Calculated properties

| formula | system | theory | remark | result |
|---|---|---|---|---|
| amorphous InGaZnO4 with 6.9 OH per nm² | band of the bend of OH bonded to two Zn (the lower in wavenumber of 2 such; one mode per cell) at the reacting site after the step O-H* + O-AlMe2* → (O)2AlMe* + CH4 (earlier: AlMe3 monomer binds at O-H and loses Me as CH4), 1.2 nm² cell | r²SCAN+rVV10 | not checked against measurements; one small patch, and a learned potential made the glass; noisy force constants; the product may have lower forms | infrared intensity per cell for polarization perpendicular to the surface 0.1 km/mol |
| β-Si3N4(0001) functionalized with NH2 at 6.0/nm² and NH at 6.0/nm² | band of the twist of CH2 bonded to C and Si (mixed with the rock of CH3 bonded to C; one mode per cell) at the reacting site after the step N-H* + Si(nPr)(OMe)3 → N-Si(nPr)(OMe)2* + MeOH, 1.5 nm² cell | r²SCAN+rVV10 | not checked against measurements; the product may have lower forms | infrared intensity per cell for polarization perpendicular to the surface 13 km/mol |
| bare Ir(111) | band of the symmetric C-H stretch of CH3 bonded to Si (3 modes per cell) at the reacting site before the step Cl* + SiMe3* → SiMe3Cl (earlier: SiMe3Cl dissociates at its bond to Cl), 1.0 nm² cell | r²SCAN+rVV10 | not checked against measurements | infrared intensity per cell for polarization perpendicular to the surface 0.4 km/mol |
| Si(100)-(2×1) with 0.5 ML NH2 and 0.5 ML H (one of each on every dimer, NH2 all on one side of the row) | band of the Si-H stretch of SiH bonded to three Si (one mode per cell) at the reacting site after the step N-H* + Hf(NEtMe)4 → N-Hf(NEtMe)3* + HNEtMe, 1.2 nm² cell | r²SCAN+rVV10 | not checked against measurements; the product may have lower forms | infrared intensity per cell for polarization perpendicular to the surface 7.4 km/mol |
| α-cristobalite SiO2(101) with 4.9 single silanols per nm² | band of the bend of OH bonded to Si (mixed with the Si-O stretch of OH bonded to Si; motion of the slab's own bonds; 4 modes per cell) at the reacting site after the step O-H* + SiMe3Cl → O-SiMe2Cl* + CH4, 1.6 nm² cell | rev-vdW-DF2 | not checked against measurements; the product may have lower forms | infrared intensity per cell for polarization perpendicular to the surface 300 km/mol |
| hydroxylated m-HfO2(-111) with 2.3 terminal and 2.3 bridging OH groups per nm² | band of the torsion of CH3 bonded to C (mixed with the skeletal bend at Ga bonded to two C and two O; one mode per cell) at the reacting site after the step O-H* + GaEt3 → O-GaEt2* + C2H6, 1.3 nm² cell | r²SCAN+rVV10 | not checked against measurements; the product may have lower forms | infrared intensity per cell for polarization perpendicular to the surface 1.4 km/mol |
| hydroxylated α-Al2O3(0001), with 15.3 bridging OH per nm² | band of the bend of OH bonded to two Al and Ru (mixed with the bend of OH bonded to two Al; the highest in wavenumber of 3 such; one mode per cell) at the reacting site after the step O-H* + Ru(EtCp)2 → O-Ru(EtCp)* + EtCpH, 1.4 nm² cell | PBEsol | not checked against measurements; the product may have lower forms; rough, from few k-points | integrated IR absorption intensity per cell, summed over both in-plane polarisations 530 km/mol |
| uncovered (0001) face of ruthenium | band of the rock of CH3 bonded to N (mixed with the antisymmetric N-C stretch of CH3 bonded to N; the 3rd highest in wavenumber of 3 such; 2 modes per cell) at the reacting site before the step NMe2* + H* → HNMe2 (earlier: HNMe2 dissociates at a bond to H), 1.0 nm² cell | PBEsol | not checked against measurements | infrared intensity per cell for polarization perpendicular to the surface 0.0 km/mol |